According to r2SCAN on HSE06 geometries, Sn on Hf's site next to Zr on Hf's site in monoclinic HfO2 (P21/c) (charge -1, spin 1/2, about C1 symmetry, nucleus: O with 3 Hf at 2.10 to 2.21 Å and 1 Sn at 2.35 Å, 2.35 Å from the atom with the most spin) (remark: this charge is never the stable one) has a ¹⁷O quadrupolar coupling constant C_Q of -1.48 MHz and an atomic spin population (Voronoi partitioning) of 0.053 electrons.